First-principles data

- gaseous CuC5F6HN2, the monomer of Cu3(C5HF6N2)3 (C5HF6N2 has SMILES FC(F)(F)c1cc(C(F)(F)F)[n-]n1), from the crystal with space group P-1, 2 formula units per primitive cell: rev-vdW-DF2 lowest vibrational frequency in the harmonic approximation 11 cm⁻¹
- gaseous Mo(C4H7)(C5H5)(CO)2 (C4H7 has SMILES C=C([CH2-])C), from the crystal with space group P21/c, 4 formula units per primitive cell, hypothetical packing copied from the Cr analogue: rev-vdW-DF2 lowest vibrational frequency in the harmonic approximation 33 cm⁻¹
- gaseous Ga2(C6H12NO)2(Me)4 (C6H12NO has SMILES CC([O-])=NC(C)(C)C), from the crystal with space group P-1, hypothetical packing copied from the Al analogue: rev-vdW-DF2 (remark: a free molecule has an imaginary mode) lowest vibrational frequency in the harmonic approximation 13 cm⁻¹